When cesium bismuth sulfide (CsBiS2) [R3m, rhombohedral] is calculated with DFT-PBEsol, the direction-averaged n(0) is 2.813.
We ran DFT-PBEsol on zinc-blende magnesium telluride (+0.8% (001) biaxial strain) and found that its direction-averaged n(0) is 2.363 and its signed birefringence (n_ε − n_ω) is -0.007.